Simulation summary

We ran DD-RSH-CAM on an Y-on-Si substitution (Y_Si) in zircon (ZrSiO4) (remark: this charge state isn't settled) and found that its r_min(Y–O), charge state q = +3 is 1.98 Å, its off-center displacement of Y (charge state +3) is 1.55 Å, its r_min(Y–O), charge state q = +2 is 2.02 Å, its off-center displacement of Y (charge state +2) is 1.36 Å, its r_min(Y–O), charge state q = -1 is 2.00 Å and its off-center displacement of Y (charge state -1) is 0.02 Å.
When a Co-on-Ga substitution (Co_Ga) in alpha-gallium nitride (net charge: -1, number of unpaired electrons: 3) is calculated with r²SCAN, the on-site IFC of Co (softest axis) is 11.8 eV/Å², the middle eigenvalue of the on-site force-constant matrix of Co is 12.4 eV/Å² and the on-site force constant of Co along the stiffest direction is 12.4 eV/Å².
We ran rev-vdW-DF2 on a single Cr adatom on bare Ti-terminated TiN(111) (remark: the same calculation in r2SCAN+rVV10 missed its lab check on barriers; the program warned about an electronic state) and found that its Ed (hopping, easiest direction) is 0.119 eV.
When an interstitial O atom (O_i) in ZB gallium arsenide (charge 0, atom: As with 1 O at 1.76 Å and 3 Ga at 2.43 to 2.45 Å, 1.8 Å from the defect) is calculated with r²SCAN, the ground-state Bader charge of As is 0.17 e and the As Bader charge variation ΔQ with respect to the perfect lattice is 0.84 e.
We ran r2SCAN+rVV10 on Hf0.5Zr0.5O2:Ba (Pca2₁, 3.12% cation-site substitution, 1.56% of O sites vacant for charge balance) ((111)-oriented film at +2% biaxial strain, single Zr16Hf15BaO63 special quasirandom structure) and found that its cell volume normalised by the number of cation sites is 34.60 Å^3, its mean polar shift of the anions from ideal fluorite positions is 0.268 Å and its average in-plane normal stress, (σ1 + σ2)/2, tension positive is 6.1 GPa.
When O on C's site next to O on C's site in 3C-SiC (F-43m) (in its lowest form at each charge) is calculated with DD-r2SCAN (remark: not checked against measurements), the relaxation volume for q = +2, EF at the VBM is 0.9 Å^3, the ΔV_rel (q = +2, EF = EC) is 0.3 Å^3, the biaxial strain coefficient of the defect formation energy ((001) plane, tensile positive), lowest value over all orientations, charge state +2, Fermi energy at the valence-band edge is -79 meV/%, the (dE_f/dε_∥)_max over orientations, (001) biaxial strain, tension positive, q = +2, EF = E_VBM is 102 meV/%, the strain sensitivity of the defect formation energy under [110] uniaxial tensile stress, signed minimum over orientations (q = +2, Fermi level at VBM) is -191 meV/% and the maximum strain derivative of the defect formation energy over orientations, uniaxial tension along [110], charge state +2, Fermi level at the VBM is 107 meV/%.
When gaseous NiS⁺ (cation of: nickel monosulfide) is calculated with ωB97M-V//ωB97X-D3(BJ), the 2S+1 (ground state) is 4.
When Ni3B (trinickel boride) (No. 62) (relaxed using the r2SCAN functional, c the shortest axis and b the longest) is calculated with HSE06, the ballistic conductance per unit area across the (001) plane is 0.741 ×10¹⁵ S/m², the ballistic conductance per unit area across the (100) plane is 0.563 ×10¹⁵ S/m², the ballistic conductance per unit area across the (010) plane is 0.801 ×10¹⁵ S/m², the ballistic conductance per unit area across the (110) plane is 0.671 ×10¹⁵ S/m², the ballistic conductance per unit area across the (101) plane is 0.685 ×10¹⁵ S/m² and the ballistic conductance per unit area across the (011) plane is 0.782 ×10¹⁵ S/m².
When a C atom (bonded to O and Ru; one of 3 alike) of gaseous tricarbonyl(2,3-dimethylbutadiene)ruthenium (Ru(dmbd)(CO)3) (isolated molecular species) is calculated with r2SCAN on r2SCAN+rVV10 geometries, the ground-state Bader charge of C is 0.98 e and the C Bader charge (core-hole state, incl. hole charge) is 0.42 e.
When monoclinic (P21/c) Hf0.5Zr0.5O2 with Gd on 6.25% of the cation sites and Ta on 6.25% of the cation sites (stress-free, one quasi-random Hf14Zr14Gd2Ta2O64 cell) is calculated with GGA-PBEsol (remark: not checked against measurements), the shortest lattice parameter of the pseudocubic cell is 5.127 Å, the bpc (apc ≤ bpc ≤ cpc) is 5.207 Å and the pseudocubic long-axis length is 5.294 Å.
When a C atom (in C3H9Al, which has no bond to the surface; bonded to 3 H and Al; one of 3 alike) of the adsorbed product of the step O-SiMe3* + Al2Me6 → O-Al2Me5* + SiMe4 (earlier: SiMe3(NMe2) binds at O-H and loses NMe2 as HNMe2) on hydroxylated α-Al2O3(0001), with 15.3 bridging OH per nm² (coverage 0.73 per nm²) is calculated with PBEsol ΔSCF on r2SCAN+rVV10 geometries (remark: not checked against measurements; the product may have lower forms), the core-level C 1s binding-energy shift (relative to C bonded to 3 H and Al in gaseous Al2Me6) is -1.70 eV.
We ran HSE06 on r2SCAN geometries on a Ga atom (bonded to 4 O; 3.67 Å from the defect) at interstitial H (charge -1; as a hydroxyl; nearest metals Ga at 2.4 Å, Zn at 2.6 Å, In at 3.0 Å, Ga at 3.1 Å and Zn at 3.3 Å) in a-InGaZnO (In:Ga:Zn = 1:3:2) (remark: such values missed their lab check; a learned potential made the glass; metals trap two of the electrons, and in HSE06 such forms are almost never as stable as charge +1; includes a lasting rearrangement of the glass) and found that its ⁷¹Ga quadrupole coupling C_Q (eQV_zz/h) is -16.0 MHz.
When a Zn atom (bonded to 4 O at 1.88 to 2.13 Å) in reduced-density amorphous InGaZnO4 (ρ = 5.53 g cm⁻³) (sample 2, generated by quenching, no defect introduced) is calculated with r2SCAN with semicore states (remark: such values missed their lab check; a learned potential made the glass), the ⁶⁷Zn quadrupole coupling C_Q (eQV_zz/h) is 29.5 MHz.
When an O atom (bonded to 1 In and 2 Ga; 2.92 Å from the defect) at interstitial H (charge +1; as a hydroxyl; nearest metals In at 2.7 Å, Ga at 2.7 Å, In at 2.7 Å, Ga at 2.8 Å and In at 2.9 Å) in non-crystalline In-Ga oxide of metal composition In:Ga = 1:1 is calculated with HSE06 on r2SCAN geometries (remark: such values missed their lab check; a learned potential made the glass; includes a lasting rearrangement of the glass), the electric quadrupole coupling constant C_Q of the O-17 nucleus is 5.64 MHz.
When FeB-type hafnium monosilicide is calculated with r2SCAN + SOC + Boltzmann transport (remark: the same calculation in r2SCAN missed its lab check), the ρph along the a axis at 295 K is 24.2 μΩ cm, the phonon-limited electrical resistivity along b at 295 K is 21.5 μΩ cm, the ρph along the c axis at 295 K is 28.2 μΩ cm and the average electrical resistivity over crystal directions at 295 K, phonon scattering only is 24.3 μΩ cm.
We ran ωB97M-V/SMD//B3LYP-D4 on the reaction HCl + [Ga(OH)3(NH2)]⁻ → NH3 + [GaCl(OH)3]⁻ in aqueous solution (solutes in molecular (undissociated) form, 1 M in pure water, implicit solvation only) (remark: checked against only a few measurements) and found that its Gibbs free energy of reaction at 25 °C is -127.0 kJ/mol and its reaction energy (electronic, no ZPE or thermal corrections) is -134.2 kJ/mol.
When the reaction AsH3(g) → AsH2* + H* (dissociative adsorption) at neighbouring atoms of two dimers in one row (bare Si and bare Si) on clean Si(001)-(2×1) (2.36 nm² surface cell) is calculated with r2SCAN+rVV10 (remark: not checked against measurements; a state with two lone dangling bonds may have a lower, spin-polarized form), the energy of reaction, from isolated reactants to product is -2.40 eV.
We ran transition-state theory on HSE06-D3(BJ)//r2SCAN+rVV10 on the reaction BuSH → SBu* + H* (by S-H scission, opening one of the surface's Si-O bonds; BuSH = butanethiol) on NH2-terminated α-cristobalite SiO2(101) (4.9 NH2/nm²) (1.63 nm² supercell, gas pressure 10 Pa) (remark: r2SCAN+rVV10 missed its lab check on sticking probabilities; the slab has a lower form; the surface is metastable, as it has a lower form; with estimated vibrations) and found that its log10 of the first-order rate constant for reaction of the adsorbed species, in s⁻¹, at 250 °C is -7.9.
When the reaction N-H* + HfCp2Me2 → N-Hf(C5H5)Me2* + CpH (HfCp2Me2 = bis(cyclopentadienyl)dimethylhafnium) on AlN(0001) with 75% of the surface Al atoms bearing NH2 and 25% bearing NH3 (1.00 nm² supercell) is calculated with r2SCAN+rVV10 (remark: other bonds change too; the polar slab has an unscreened field), the length of the new Hf-N bond in the product is 2.36 Å.
We ran r²SCAN on a Hf interstitial (Hf_i) in monoclinic hafnium oxide (No. 14) (net spin moment: 1 μB for charge +1, 0 μB for charge 0, metastable defect configuration for charge 0) (remark: such values missed their lab check) and found that its Franck–Condon relaxation energy in charge state +1 after a vertical transition from charge state 0 is 0.77 eV and its Franck–Condon relaxation energy in charge state 0 after a vertical transition from charge state +1 is 0.70 eV.
We ran optB88-vdW//rev-vdW-DF2 on an adlayer of atomic Mo on Mo/Si-terminated tetragonal MoSi2(110) (surface cell area 1.25 nm²) (remark: not checked against measurements; lies above a mixture of thinner and denser layers in rev-vdW-DF2) and found that its mean energy of formation per adsorbate from Mo(s) at 3.2 per nm² is 1.25 eV, its mean energy of formation per adsorbate from Mo(s) at 5.6 per nm² is 1.15 eV, its mean energy of formation per adsorbate from Mo(s) at 7.2 per nm² is 1.03 eV, its mean energy of formation per adsorbate from Mo(s) at 8.8 per nm² is 1.00 eV, its mean energy of formation per adsorbate from Mo(s) at 11.2 per nm² is 0.85 eV and its mean energy of formation per adsorbate from Mo(s) at 12.8 per nm² is 0.79 eV.
When an ordered monolayer of the thiol C7H8S (R-SH → RS* + H*, R = benzyl, H* on a surface anion) on clean Cu2O(111) is calculated with BEEF-vdW on rev-vdW-DF2 geometries (remark: not checked against measurements; a non-stoichiometric surface may be more stable; a small difference, which magnifies errors; at one density or more, the molecules pull a cation off the surface, and may etch it; at one density or more, includes a rearrangement of the surface), the incremental reaction energy per added molecule (3.23 → 4.84 nm⁻², negative if exothermic) is -1.3 eV.
When the Mo–Ir pair (neutral atoms, isolated) (lowest electronic state located, positive if the negative end points away from Ir) is calculated with scalar-relativistic r2SCAN, the dipole moment at R = 0.8 Å is -3.29 D, the dipole moment at R = 0.9 Å is -3.36 D, the dipole moment at R = 1 Å is -3.51 D, the dipole moment at R = 1.1 Å is -3.63 D, the dipole moment at R = 1.2 Å is -0.48 D and the dipole moment at R = 1.3 Å is -0.48 D.
We ran r2SCAN+rVV10//rev-vdW-DF2 on SiHF3 adsorbate on Mo5Si3(110), Si-terminated (remark: the same calculation in rev-vdW-DF2 missed its lab check on binding energies; some starts fell apart, so it may be short-lived) and found that its ΔG of adsorption at 200 °C and a pressure of 10 Pa, harmonic adsorbate model is 0.82 eV, its ΔG of adsorption at 300 °C and a pressure of 10 Pa, harmonic adsorbate model is 1.03 eV and its ΔG of adsorption at 400 °C and a pressure of 10 Pa, harmonic adsorbate model is 1.24 eV.